Calculated properties

We ran r2SCAN+rVV10 on HgPSeS2 (No. 2) and found that its electron mass in a direction 20° away from the perpendicular to the b–c plane is 0.30 m_0, its electron effective mass at 19° from the normal to the ac plane is 0.47 m_0 and its effective mass of electrons at an angle of 16° to the crystallographic c axis is 1.2 m_0.

We ran r2SCAN+U on Ca6AlCr3Si6O24 (C2/c) and found that its effective mass of electrons at an angle of 9° to the crystallographic c axis is 24 m_0 and its electron mass in a direction 9° away from the perpendicular to the b–c plane is 35 m_0.

When potassium aluminum sulfate (No. 12) is calculated with r²SCAN, the effective electron mass in the b direction is 0.53 m_0, the m_e* (3° from c*) is 0.55 m_0 and the effective mass of electrons at an angle of 3° to the crystallographic a axis is 0.57 m_0.

We ran r2SCAN+rVV10 on CsTaI6 (No. 15) and found that its effective electron mass in the b direction is 1.5 m_0, its effective mass of electrons at an angle of 10° to the crystallographic c axis is 1.8 m_0 and its electron mass in a direction 10° away from the perpendicular to the b–c plane is 2.5 m_0.